Computed values

blue gold (AuIn2), +1.6% strain along [111], no Poisson relaxation / HISS / mean density of states in a window of roughly ±0.2 eV centred on EF 0.294 states/eV per atom / mean Fermi velocity ⟨vF⟩ 14.12 10⁵ m/s / E(ε) − E(0) 2.290 meV per atom / uniaxial normal stress (compression negative) 1.435 GPa
Al2 Y1 (I4/mmm, tetragonal) / optB88-vdW / mean density of states in a window of roughly ±0.2 eV centred on EF 0.765 states/eV per atom
Al1 Ga1 Ru2 (P4/mmm, tetragonal) / r2SCAN meta-GGA / mean density of states in a window of roughly ±0.2 eV centred on EF 0.802 states/eV per atom / mean Fermi velocity ⟨vF⟩ 4.632 10⁵ m/s / unscreened plasma energy averaged over polarisation directions 7.420 eV / ħω_p,ab 7.445 eV / bare c-axis plasma frequency ωp,c 7.370 eV / direction-averaged resistivity scaling figure of merit (ρ0λ) 6.039 10⁻¹⁶ Ω m²
Mo1 S3 Se1 Ti1 (P3m1, trigonal) / vdW-DF-cx / mean density of states in a window of roughly ±0.2 eV centred on EF 0.352 states/eV per atom
Ca1 Pd2 Sn1 (R-3m, rhombohedral) / DFT-LDA / mean density of states in a window of roughly ±0.2 eV centred on EF 0.506 states/eV per atom / mean Fermi velocity ⟨vF⟩ 6.958 10⁵ m/s
Nb4 Ni1 (Fmmm, orthorhombic), under 8 GPa pressure / r2SCAN meta-GGA / mean density of states in a window of roughly ±0.2 eV centred on EF 0.917 states/eV per atom
Ti3TaIn2 (P-3m1) / rev-vdW-DF2 / mean density of states in a window of roughly ±0.2 eV centred on EF 0.767 states/eV per atom
Br2 K3 N4 Na1 (Cm, monoclinic), keeping the K3NaN4Cl2 lattice / r2SCAN meta-GGA / mean density of states in a window of roughly ±0.2 eV centred on EF 0.490 states/eV per atom
Al1 Hf4 N4 (I4/m, tetragonal) / DFT (PBEsol) / mean density of states in a window of roughly ±0.2 eV centred on EF 0.418 states/eV per atom / VRH shear modulus G 96.44 GPa / Hill-averaged Young's modulus 251.3 GPa / elastic tensor component C11 295.6 GPa / elastic tensor component C12 213.0 GPa / elastic tensor component C13 93.44 GPa
Co1 Ni1 O2 Te2 (P4mm, tetragonal), biaxial ε∥ = +1.2%, (001) plane / TASK / mean density of states in a window of roughly ±0.2 eV centred on EF 0.516 states/eV per atom / DOS spin polarization near EF -9.24 % / largest atomic spin magnetic moment 2.507 μB
Cr3Si-type Nb3Si / HSE06 hybrid DFT / mean density of states in a window of roughly ±0.2 eV centred on EF 1.086 states/eV per atom
TaO2 (tantalum dioxide) (P-3m1, trigonal) / rev-vdW-DF2 / mean density of states in a window of roughly ±0.2 eV centred on EF 0.696 states/eV per atom / mean Fermi velocity ⟨vF⟩ 3.158 10⁵ m/s
Au2 In2 Sb1 (P-3m1, trigonal) / r2SCAN+rVV10 (remark: doubtful) / mean density of states in a window of roughly ±0.2 eV centred on EF 0.353 states/eV per atom
Ca1 La1 Si2 (Cmcm, orthorhombic) / r2SCAN meta-GGA / mean density of states in a window of roughly ±0.2 eV centred on EF 0.483 states/eV per atom
Pd1 Ta3 (Cmmm, orthorhombic) / HSE06 hybrid DFT / mean density of states in a window of roughly ±0.2 eV centred on EF 0.718 states/eV per atom / mean Fermi velocity ⟨vF⟩ 5.330 10⁵ m/s
Al1 Nb1 Pd2 (P4/mmm, tetragonal), under 2 GPa pressure / v2-sregTM / mean density of states in a window of roughly ±0.2 eV centred on EF 0.589 states/eV per atom / mean Fermi velocity ⟨vF⟩ 4.701 10⁵ m/s
Al3 Ga2 Sc1 (P-4m2, tetragonal) / TM / mean density of states in a window of roughly ±0.2 eV centred on EF 0.505 states/eV per atom
Au2 Cu3 Sn1 (C2/m, monoclinic), biaxial ε∥ = -2%, (010) plane / DFT-LDA (remark: doubtful: it relaxed to a cell whose proportions differ from the given one's by over 8%) / mean density of states in a window of roughly ±0.2 eV centred on EF 0.281 states/eV per atom / E(ε) − E(0) 2.458 meV per atom / ⟨σ∥⟩ (tension positive) -1.407 GPa
TaW2MoAs4 (Amm2) / HSE12s / mean density of states in a window of roughly ±0.2 eV centred on EF 0.284 states/eV per atom
C4 Pt1 Si4 Sn1 (P3m1, trigonal), biaxial ε∥ = +0.5%, (11-20) plane / DFT-LDA / mean density of states in a window of roughly ±0.2 eV centred on EF 0.150 states/eV per atom
Au2 Nb5 Ta3 (Amm2, orthorhombic) / optB86b-vdW / mean density of states in a window of roughly ±0.2 eV centred on EF 0.938 states/eV per atom
CdSc2Ag (P4/mmm), on the lattice of CdY2Ag / SG4 / mean density of states in a window of roughly ±0.2 eV centred on EF 1.056 states/eV per atom / mean Fermi velocity ⟨vF⟩ 2.909 10⁵ m/s
Ag2 Si1 (R-3m, rhombohedral), keeping the Li2Si lattice / r2SCAN+rVV10 / mean density of states in a window of roughly ±0.2 eV centred on EF 0.218 states/eV per atom
NbO (niobium monoxide) (Pm-3m, cubic), (110) biaxial strain, ε∥ = +3%, ε⊥ = 0 / HSEsol+SOC / mean density of states in a window of roughly ±0.2 eV centred on EF 0.246 states/eV per atom / E(ε) − E(0) 42.06 meV per atom / ⟨σ∥⟩ (tension positive) 17.43 GPa
Hf2S (P63/mmc), +2.4% uniaxial strain along [11-20] / optPBE-vdW / mean density of states in a window of roughly ±0.2 eV centred on EF 0.463 states/eV per atom / E(ε) − E(0) 4.828 meV per atom / uniaxial normal stress (compression negative) 3.194 GPa
Pd2CuSn4 (R-3m), at 3 GPa / BEEF-vdW / mean density of states in a window of roughly ±0.2 eV centred on EF 0.390 states/eV per atom
Ti2AlN (P63/mmc), -0.5% biaxial strain in the (0001) plane / r2SCAN+D3(BJ) / mean density of states in a window of roughly ±0.2 eV centred on EF 0.444 states/eV per atom / E(ε) − E(0) 0.765 meV per atom / ⟨σ∥⟩ (tension positive) -1.893 GPa
Nb2CuCS2 (P3m1), at 10 GPa / MN15-L / mean density of states in a window of roughly ±0.2 eV centred on EF 0.243 states/eV per atom
Ta3ZrW2 (P4/mmm), +3% uniaxial strain along [001] / DFT (PBEsol) / mean density of states in a window of roughly ±0.2 eV centred on EF 0.964 states/eV per atom / E(ε) − E(0) 9.582 meV per atom / uniaxial normal stress (compression negative) 5.770 GPa
La2AgAu (R3m) / DFT-LDA / mean density of states in a window of roughly ±0.2 eV centred on EF 1.327 states/eV per atom / mean Fermi velocity ⟨vF⟩ 1.801 10⁵ m/s
Ta2 V2 W3 (R-3m, rhombohedral) / r2SCAN+D3(BJ) / mean density of states in a window of roughly ±0.2 eV centred on EF 0.967 states/eV per atom
Ca1 Pd1 Te1 (P-6m2, hexagonal), keeping the SrPdTe lattice / r2SCAN meta-GGA / mean density of states in a window of roughly ±0.2 eV centred on EF 0.204 states/eV per atom / mean Fermi velocity ⟨vF⟩ 3.662 10⁵ m/s / unscreened plasma energy averaged over polarisation directions 1.724 eV / ħω_p,ab 1.860 eV / bare c-axis plasma frequency ωp,c 1.414 eV / direction-averaged resistivity scaling figure of merit (ρ0λ) 71.23 10⁻¹⁶ Ω m²